DFT results

* zinc-blende AlAs [F-43m], (110) surface, 10.1 Å film: PW91 electron affinity 4.52 eV [observed: AlAs (F-43m): electron affinity = 3.5 eV (300 K)]